Simulation summary

## Sn₃InAu₄ (Pmm2)
DFT (PBEsol) results
wavenumber of the lowest-lying optical phonon at the Brillouin zone centre (negative if imaginary): 31.88 cm^-1

## Na₂Zn₂GeSn (P6̄m2)
DFT (r2SCAN) results
stiffness matrix element C44: 15.84 GPa
Poisson's ratio (Voigt–Reuss–Hill average): 0.241
polycrystalline longitudinal sound velocity: 3.384 km/s
aggregate shear-wave velocity VS: 1.976 km/s
Debye characteristic temperature from elastic data: 235.4 K

## CuV (P4/nmm), under 16 GPa pressure
r2SCAN-L results
electronic density of states near the Fermi level (within about 0.2 eV): 1.130 states/eV per atom
⟨vF⟩: 2.396 10⁵ m/s

## WAl₂O₆ (P3̄1m), -3.6% biaxial strain parallel to (0001), zero out-of-plane strain
HSE06+BSE results
lowest direct exciton binding energy: 1.047 eV
excitation energy of the lowest-lying bright excitonic state: 3.627 eV
589 nm refractive index with excitonic contributions included: 2.290

## AlCuTa (Imma)
DFT (r2SCAN) results
heat of formation: -0.3 eV atom⁻¹

## Zr₄GeC₂As (P6̄m2)
DFT (r2SCAN) results
basal-plane resistivity due to electron-phonon scattering at 300 K: 26.99 μΩ-cm
ρph(300 K) along c: 96.70 μΩ-cm
e-ph coupling constant: 0.365
conduction-electron mean free path at 300 K: 6.406 nm

## Sr2TeCl2 (P-3m1)
r2SCAN+D3(BJ) results
Γ-point frequency of the computational cell's topmost phonon branch: 195.6 cm^-1

## HgMg₃S₂Se₂ (R3m)
GW (G0W0@HSE06) results
computed minimum vertical band gap: 2.606 eV

## Ge₂Nb₂O₇ (C2/m)
MACE-MPA-0 (machine-learned potential) results
volume per atom: 13 Å^3/atom

## LaRu (Pm-3m)
hybrid DFT (HSE06) results
computed band gap: 0.0 eV

## Ti2S3Se (Pm)
r2SCAN+rVV10 results
heat of formation: -1.5 eV atom⁻¹

## Ac₂CaO₄ (I4/mmm)
hybrid DFT (HSE06) results
volume per atom: 17 Å^3/atom